[HSE06@PBE] (001) α-cristobalite SiO2 surface, 7.0-Å-thick slab: ionization potential = 9.4 eV [measured: SiO2 (amorphous): ionisation energy 9.4 eV]
[r2SCAN+rVV10] 2H-SnS2 (space group #164), 2D sheet, number of layers: 3: ionization potential = 7.0 eV [measured: SnS2 (P-3m1): ionisation energy 6.54 eV]
[PBE+D3(BJ)] 1T-HfSe2, 2D sheet, number of layers: 4: ionization potential = 5.4 eV
[RPBE] (11-20) CaPbTe2 surface (space group #166), 4.5-Å-thick slab: ionization potential = 5.0 eV
[PBEsol] (010) ZnGeN2 surface (space group #14), 15.9-Å-thick slab: ionization potential = 5.9 eV
[optB86b-vdW] (110) chalcopyrite CuInTe2 surface, 8.7-Å-thick slab: ionization potential = 4.9 eV
[optB88-vdW] (110) Ta2O5 surface (space group #65), 7.4-Å-thick slab: ionization potential = 6.9 eV
[vdW-DF] Sc4SeTe5 (space group #8), 2D sheet, number of layers: 2: ionization potential = 5.3 eV